At the HSE06 on r2SCAN+rVV10 geometries level, a free-standing (001) film of 6 cation layers cut from polar orthorhombic (Pca21) ZrO2 (polar axis c, with 1 H2O taken up on each face and 1 × (H⁺ taken off on the positive face and H⁺ added on the negative face) per 27 Å² cell) (remark: not checked against measurements; sensitive to the arrangement of H; the k-mesh can miss a band edge) shows an ionisation energy (polarization's positive face) of 7.58 eV, an ionisation energy (polarization's negative face) of 6.58 eV, an electron affinity (polarization's positive face) of 2.37 eV, an electron affinity (polarization's negative face) of 1.36 eV and a calculated band gap (counting any surface states) of 5.22 eV.
According to r2SCAN+rVV10, a free-standing (110) slab of monoclinic (P21/c) HfO2 with 16 cation layers (adsorbate-free) (remark: not checked against measurements; the k-mesh can miss a band edge) has an ionisation energy (mean of both faces) of 6.08 eV, an electron affinity (mean of both faces) of 1.77 eV and a calculated band gap (counting any surface states) of 4.31 eV.
According to one-shot HSE06 on r2SCAN+rVV10 orbitals and geometries, a free-standing (011) slab of monoclinic (P21/c) Hf0.5Zr0.5O2 with 8 cation layers (alternately stacked Hf and Zr planes, NH replacing O at a coverage of 1 per 38 Å² cell on each face) (remark: this method missed its lab check; sensitive to the arrangement of H; the k-mesh can miss a band edge) has an ionisation energy (from the bulk band edge, face with the higher vacuum level) of 7.11 eV and an ionisation energy (from the bulk band edge, face with the lower vacuum level) of 7.07 eV.